[ωB97M-V/SMD//B3LYP-D4] aqueous cleavage of the Si-H bond of Si(OSiH3)3-H (a cluster model of silicon's native oxide) by water (helped by ethylenediamine), 3 additional explicit water molecules, 1 M etchant, associative mechanism (remark: this method missed its lab check): electronic energy change on forming the reactant complex from the isolated reactants = -32.7 kJ/mol, electronic energy of TS1 (Si–O bond formation and H transfer) relative to the separated reactants = -1.6 kJ/mol, E_elec rel. to isolated reactants (INT, adduct) = -53.0 kJ/mol, electronic energy of the second transition state relative to the separated reactants (Si-H breaks and 2 H transfers) = 4.1 kJ/mol, ΔEel(separated reactants → product complex) = -119.2 kJ/mol
[ωB97M-V//ωB97X-D3(BJ)] gaseous GaMe2(NH2), name: amidodimethylgallium (remark: not checked against measurements): adiabatic ionisation potential (AIP) = 8.59 eV
[PBEsol] interfacial O in the Rh(111)/bcc-Ta(110) coincidence-lattice supercell, 0.75 nm² of interface per solute atom, supercell with 6:5 surface cells, rotation angle 19.5°, in-plane strains in Ta of -0.4% and -2.4% (remark: the same calculation in r2SCAN missed its lab check; an idealized interface, with no sites tried inside the Ta; the conductor would break within itself first): Rice-Wang change in work of separation per solute atom, solute on the Ta fracture surface (negative if embrittling) = -1.49 eV
[r²SCAN] ZrO2 in its polar orthorhombic Pca2₁ form with Ce replacing 12.5% of the cations, the dopants placed on neighbouring sites, stress-free Zr28Ce4O64 supercell, uniform ferroelectric switching through the tetragonal phase (remark: not checked against measurements): ferroelectric switching barrier = 22.0 meV per formula unit, energy of the switched state referenced to the as-built state, dopants staying on the same sites = 0.0 meV per formula unit, Ps along c (ΔP/2) = 45.0 μC/cm2
[RPBE//rev-vdW-DF2] surface step [Al(C2H5)2(acac)]_ads → [Al(C2H5)2]_ads + [acac]_ads on the Al/Ni-terminated (110) facet of NiAl, acac: acetylacetonate (remark: DFT didn't follow the whole path): apparent activation energy relative to the gas-phase reactant = 2.31 eV
[r²SCAN] low-density amorphous structure of InGaZnO4 at 5.53 grams per cubic centimetre, In atom (neighbours O at 2.08, 2.13, 2.14, 2.25, 2.27 and 2.36 Å; nearest metal Ga at 2.79 Å; 4.49 Å from the defect) at an O vacancy (charge +1; the missing O was bonded to 2 In and 2 Zn; nearest metals In at 1.9 Å, In at 2.2 Å, Zn at 2.4 Å, Zn at 3.1 Å and Zn at 3.6 Å) (remark: not checked against measurements; a learned potential made the glass; this method's Ga and In couplings were 30 to 70% too small in two measured radicals; the isotropic part lacks core polarization; this form is never the stable one in HSE06): ¹¹⁵In isotropic hyperfine coupling constant = 91.6 MHz, ¹¹⁵In HFCC (smallest-magnitude principal component) = 90.7 MHz, ¹¹⁵In HFCC (intermediate-magnitude principal component) = 91.1 MHz, A_max(¹¹⁵In) (hyperfine principal value of largest magnitude) = 92.9 MHz
[PBE0-D3(BJ)] the gas-phase reaction MoOBr3 + H2 → Mo(O)HBr2 + HBr (remark: not checked against measurements): reaction enthalpy at 298 K = 91.3 kJ/mol, reaction entropy at 298 K and 1 bar = 29 J/(mol K)
[ωB97X-D3(BJ)] gaseous PtMe2⁺, doublet, cation of: dimethylplatinum: ZPVE = 1.974 eV